low-density a-InGaZnO4 model with ρ = 4.75 g·cm⁻³, O atom (bonded to 3 In and 1 Zn at 1.90 to 2.24 Å), pristine, quenched model 6
functional: HSE06 on r²SCAN geometries
remark: such values missed their lab check; a learned potential made the glass
C_Q(¹⁷O): 1.87 MHz

amorphous oxide with a metal composition of In:Ga:Zn = 4:2:3, O atom (bonded to 1 In, 2 Ga and 1 Zn; 3.94 Å from the defect) at interstitial H (charge +1; as a hydroxyl; nearest metals In at 2.7 Å, Ga at 2.7 Å, In at 2.8 Å, In at 2.8 Å and Ga at 3.2 Å)
functional: HSE06 on r²SCAN geometries
remark: such values missed their lab check; a learned potential made the glass
C_Q(¹⁷O): 3.35 MHz

non-crystalline In-Ga oxide of metal composition In:Ga = 1:1, O atom (bonded to 1 In and 2 Ga; 3.76 Å from the defect) at an O vacancy (charge +2; the missing O was bonded to 3 In and 1 Ga; nearest metals In at 2.2 Å, Ga at 2.3 Å, In at 2.5 Å, In at 2.6 Å and Ga at 3.8 Å)
functional: DFT (r2SCAN)
remark: such values missed their lab check; a learned potential made the glass
C_Q(¹⁷O): 4.71 MHz
asymmetry ηQ of the quadrupole coupling tensor: 0.54

non-crystalline Ga-Zn oxide of metal composition Ga:Zn = 1:1, O atom (bonded to 1 Ga and 3 Zn; 3.85 Å from the defect) at an O vacancy holding one H (charge -1; as H on metal; the missing O was bonded to 1 Ga and 3 Zn; nearest metals Ga at 1.5 Å, Zn at 1.7 Å, Zn at 1.8 Å, Zn at 2.0 Å and Ga at 3.3 Å)
functional: LAK on r²SCAN geometries
remark: such values missed their lab check; a learned potential made the glass; metals trap two of the electrons, and in HSE06 such forms are almost never as stable as charge +1
C_Q(¹⁷O): -3.05 MHz